At the PET-OMat-S+D3(BJ) (machine-learned potential) level, a neutral Br-site vacancy in Br2Cl4Cs2Zr in #12 (36-site supercell, all Δμ = 0 relative to the elemental phases) shows a defect formation enthalpy ΔHf of 2.90 eV.

At the r2SCAN+rVV10+SOC level, BaPtSn3 in #107 shows a DOS near EF (about ±0.4 eV) of 0.309 states/eV per atom.

According to MS2, C3Ge2Si7 in #8 has a DOS near EF (about ±0.4 eV) of 0.088 states/eV per atom.

According to r²SCAN, Li4BaAs2 in R-3m has an a-axis length of 4.473 angstrom and a cell parameter along the c axis of 25.07 angstrom.

According to r2SCAN+D3(BJ)-ATM, the (010) surface of SrAg2Te2 in C2/c (8.8 Å film) has a theoretical Eg^dir of 1.587 eV.

At the TM level, Fe on the Ga site (site 1 of 2) in Al2AsGaN2 in #1 (substituted fraction x = 1/8) shows a DOS near EF (about ±0.4 eV) of 0.077 states/eV per atom, a spin polarization ratio near the Fermi energy of -14.50 %, a net spin magnetisation per cell of 3.589 Bohr magnetons and a largest atomic spin magnetic moment of 3.213 Bohr magnetons.

At the HSE06 level, Cu2Mn2Rb2S3Te in #5 (remark: not the ground state) shows a largest atomic spin magnetic moment of 4.418 Bohr magnetons and an enthalpy of mixing ΔH_mix from the I-4m2 end members RbCuMnTe2 and RbCuMnS2 of 18.04 meV per atom.

At the HISS level, the (100) face of As2Fe4Y in #136 (d_slab = 10.7 Å) (remark: doubtful) shows a work function of 4.68 eV.

At the r²SCAN level, the (010) face of Pb5S3Te2 in #166 (d_slab = 6.5 Å) shows a mean nearest-neighbour (NN) spacing of 2.836 angstrom, a vertical distance between the film's topmost and bottommost nuclei of 4.634 angstrom and a separation of the closest pair of atoms of 2.590 angstrom.

According to LDA, AuCuNi8 in #12 has a net magnetic moment μ of 0.43 μ_B/atom.

According to r²SCAN, a neutral Au-site vacancy in AuKPRb in #38 (32-atom simulation cell) (remark: doubtful: the moment doesn't fit the electron count, so bands are partly filled on this k-mesh) has a net spin magnetisation per cell of 0.885 Bohr magnetons and a largest atomic spin magnetic moment of 0.174 Bohr magnetons.

At the r2SCAN+D3(BJ) level, the (10-10) face of Ba2FN in #166 (d_slab = 3.4 Å) shows an electron affinity χ of 1.42 eV.